First-principles data

crystal, symmetry, case, theory, hole effective mass m_h* harmonically averaged over directions [m_e]
InGaSe2, "R3m, #160", -, r2SCAN+D3(BJ), 0.254
Sn3S4Se2, -, "two-dimensional crystal, +1.5% biaxial strain in its plane", DFT (PBEsol), 0.464